- Au6CrPd2 (space group C2/m): LDA (remark: not the ground state; doubtful: it includes the strain energy of another functional's geometry) formation energy from the elements 0.0 eV per atom
- AlCr8Zr3 (space group P3m1): mBEEF average DOS within approximately ±0.4 eV of the Fermi level 0.989 states/eV per atom
- AuPb3 (space group I-42m), Si substituting for Pb (2-fold site), 8.33% Si: MN15-L average DOS within approximately ±0.4 eV of the Fermi level 0.453 states/eV per atom
- S4Sb6Se2Te3, point defect Sb(S)^0 (site 3 of 4) in a sheet, 30-atom supercell: LDA calculated max. energy gap near EF 0.434 eV, calculated HOMO-LUMO energy gap ΔEHL 0.000 eV
- Ba2IrO6Zn (space group Fm-3m): HSE (remark: not the ground state) calculated max. energy gap near EF 1.521 eV, calculated HOMO-LUMO energy gap ΔEHL 1.521 eV, largest atomic spin magnetic moment 1.409 μB
- lanthanum scandate (space group P21/m), (001) surface plane, film thickness 6.4 Å: GGA-PBEsol electron affinity (EA) 1.8 eV
- Cd5ZnS5Te (space group P3m1): B3PW91 (remark: doubtful) calculated max. energy gap near EF 0.981 eV
- CuPt-ordered In2PAs (space group R3m), (11-20) surface, 8.5 Å film: LDA calculated Eg 0.9 eV
- La6IrSn2 (space group P-62m), (10-10) surface, 7.3 Å film: HSE calculated Eg 0.0 eV
- Hf2N3Sc (space group P-3m1), (10-10) surface plane, film thickness 11.0 Å: r²SCAN work function 4.2 eV
- MgZn2SSe2 (space group Cm): HSE modulus of rigidity (Hill average) 25.43 GPa, Young's modulus (Voigt–Reuss–Hill average) 66.95 GPa, polycrystalline Poisson's ratio ν (Hill average) 0.317, polycrystalline longitudinal elastic wave velocity vl 4.779 km s⁻¹, transverse wave speed cT in a polycrystalline solid 2.476 km s⁻¹, Debye temperature ΘD from the average sound velocity 290.1 K
- CdZn3Te4 (space group P1), neutral Zn vacancy (site 1 of 3), 32-atom cell, from the pure elements: PET-OMat-S (machine-learned potential) energy of formation 2.1 eV
- Li2ClBr (space group I-42d), S substituting for Cl, 1 in 8: HSE calculated max. energy gap near EF 4.739 eV, calculated HOMO-LUMO energy gap ΔEHL 0.000 eV, total spin moment per cell 1 μB, largest atomic spin magnetic moment 0.508 μB
- CoNiCr4S8 (space group I-4m2), neutral H interstitial, 28-atom cell: GGA-PBEsol (remark: doubtful) average DOS within approximately ±0.4 eV of the Fermi level 0.521 states/eV per atom, spin polarization near the Fermi level 57.60 %, total spin moment per cell 15.79 μB, largest atomic spin magnetic moment 2.404 μB
- NiRh3 (space group Pmmm), (110) surface plane, film thickness 6.5 Å: v2-sregTM magnetic moment 0.4 Bohr magnetons per atom
- Cd3MgS3Se (space group P3m1), (11-20) surface plane, film thickness 8.3 Å: LDA electron affinity (EA) 4.3 eV